First-principles data

formula, space group, case, method, remark, result
diamond-cubic Ge, Fd-3m, "vacancy of Ge next to a vacancy of Ge, at the measured lattice, charge -1, spin 1/2, about Cs symmetry, nucleus: Ge with 3 Ge at 2.48 to 2.50 Å, 3.42 Å from the atom with the most spin", r²SCAN on HSE06 geometries, this charge is never the stable one; may be spin-contaminated, atomic spin population (Voronoi partitioning) 0.043 electrons
"GaN(000-1)-(2×2)-Ga_ad, clean surface", -, "neutral Be atom on Ga's site, surface cell area 1.05 nm²", r²SCAN+rVV10, the polar slab has an unscreened field, mean length of the Be atom's bonds to the host (in an adatom's place) 1.74 Å; ⟨d(Be–host)⟩ for Be in atomic layer 2 1.78 angstrom; mean length of the Be atom's bonds to the host (in the fourth atomic layer) 1.81 Å; mean distance from beryllium in the sixth atomic layer to its bonded host neighbours 1.82 angstrom
CN adlayer on the Al-terminated Al3Ta (110) facet, -, 1.4 nm² surface supercell, optB88-vdW//rev-vdW-DF2, not checked against measurements; the surface itself rearranges, "mean formation energy per adsorbate at 4.3 per nm², referenced to CH4(g), NH3(g) and H2(g) 1.92 eV; mean formation energy per adsorbate at 5.7 per nm², referenced to CH4(g), NH3(g) and H2(g) 1.94 eV"
wurtzite AlN with 16.7% Zn and 16.7% Ti on the cation sublattice, -, "(0001) film, equibiaxial strain -1%, one SQS realization, cell contents Al32Zn8Ti8N48", r²SCAN+rVV10, -, effective coordination number (ECN) of N 3.9; mean bond distance of N to its bonded neighbours 1.903 angstrom
4H-silicon carbide, -, "W replacing Si, Si_k site, net magnetic moment 1 μB when the charge is +1 and 2 μB when it is 0", r²SCAN + one-dimensional multiphonon theory with HSE06 coupling, "other routes probably dominate; such values missed their lab check badly, and real capture can be far faster", "electron-capture cross section of the +1 charge state at 300 K, direct multiphonon process 5.1e-19 cm²"
an isolated pair of neutral Zn and Pd atoms, -, "lowest electronic state found, relative to the separate atoms", scalar-relativistic Hartree-Fock, not checked against measurements, pair interaction energy at an interatomic distance of 0.3 Å 8669.1 eV; pair interaction energy at an interatomic distance of 0.35 Å 5814.3 eV; pair interaction energy at an interatomic distance of 0.4 Å 4036.0 eV; pair interaction energy at an interatomic distance of 0.45 Å 2911.0 eV; pair interaction energy at an interatomic distance of 0.5 Å 2106.5 eV; pair interaction energy at an interatomic distance of 0.6 Å 1097.6 eV
the bcc Mo(110) / Ca-terminated CrB-type CaSi(010) junction, -, "listed from the bottom up, matched at 15:6 surface cells, strained by up to 0.5%, each crystal's close-packed rows turned from the last one's by 19°", PBEsol, the same calculation in r2SCAN missed its lab check; an idealized interface; a lower structure may exist, work of adhesion between bottom Mo and top CaSi 1.71 J/m²
interface-adjacent O vacancy for o-Hf0.5Zr0.5O2(100) on a-SiO2, -, "at a depth of 0.6 Å in amorphous SiO2 from interface 1, with 1 Hf and 1 Si nearest neighbors", HISS, one site in one model; includes a wider rearrangement of the stack; not converged with the cell's size; the same calculation in HSE06 missed its lab check, (+2/0) charge transition level above the VBM of orthorhombic Hf0.5Zr0.5O2 4.89 eV
SiCl2I2 adsorbed on tetragonal MoSi2(110) with mixed Mo/Si termination, -, -, RPBE//rev-vdW-DF2, the same calculation in rev-vdW-DF2 missed its lab check, "Ead (negative = bound) -1.15 eV; formation energy referenced to gas-phase HCl, SiH4, HI and H2 -3.64 eV"
gas-phase DEA reaction SiH3(OCH2CF3) + e⁻ → SiH2(OCH2CF3) + H⁻, -, -, CCSD(T)//ωB97X-D3(BJ), not checked against measurements, 0 K thermochemical threshold energy 3.23 eV
one Ga atom on free-standing monolayer 1H-MoS2 with two neighbouring S vacancies in the upper face, -, where it lands from below, r²SCAN+rVV10, -, Ga Bader charge 0.67 e; Hirshfeld magnetic moment of Ga 0.00 Bohr magnetons; total magnetization 1 Bohr magnetons; nearest-neighbor Ga–S distance 2.62 angstrom
Al(CH3CH(CH2)CH3)2F adsorbed on Al-terminated Al3Ti(110), -, -, RPBE//rev-vdW-DF2, "the same calculation in rev-vdW-DF2 missed its lab check; some starts fell apart, so it may be short-lived", "Ead (negative = bound) -0.20 eV; formation energy referenced to solid Al and gas-phase CH4, HF and H2 4.84 eV"
SiO2(101) surface (α-cristobalite) bearing 4.9 OH/nm² as single silanols, -, "reaction O-HfCl3* + tBuOH → O-HfCl2(OtBu)* + HCl (co-reactant's ligand exchange; following O-H* + HfCl4 → O-HfCl3* + HCl; the grafted Hf is bonded to one O and one OH of the surface), surface cell area 1.63 nm²", HSE06-D3(BJ)//r²SCAN+rVV10, r2SCAN+rVV10 missed its lab check on barriers, activation barrier from the adsorbed state 0.85 eV; relative energy of the transition state (zero = separated reactants) -0.27 eV; reverse activation energy from the adsorbed products 0.04 eV; overall energy barrier including desorption (largest rise from any state to a later one) 1.22 eV
reaction [Al(HO2)2(H2O)4]⁺ + HO2⁻ ⇌ [Al(HO2)3(H2O)3] + H2O in water, -, "ligand, in any protonation state: peroxide", ωB97M-V/SMD//B3LYP-D4 with 12 explicit outer waters, this method missed its lab check; the method's mean absolute error on like measurements is 1.8 log units, lg K for complex formation at 25 °C 4.9; ΔG° of reaction at 25 °C -28.0 kJ mol⁻¹
β-Si3N4 (0001) facet functionalized with OH at 6.0/nm² and NH at 6.0/nm², -, surface Si atom (bonded to 4 N; 2.8 Å below the surface's top heavy atom; one of 9 alike), r²SCAN ΔSCF on r²SCAN+rVV10 geometries, "its lab check passed, but had no case like this; the surface is metastable, as it has a lower form", binding energy Eb of the silicon 2p3/2 level with respect to the vacuum level on a scale anchored to one measured peak 107.23 eV
"ZrO2 in the polar orthorhombic Pca2_1 structure with La replacing 12.5% and Ce replacing 6.25% of the cations, charge-balanced by vacancies on 3.12% of the O sites", -, "σ = 0, Zr26La4Ce2O62 SQS (one configuration), monodomain, direction 1 = longest axis, direction 3 = +P defined from the fluorite structure", HSE06, not checked against measurements; the polar phase is strongly distorted, elastic stiffness C44 69 GPa; elastic stiffness C55 56 GPa; elastic stiffness C66 78 GPa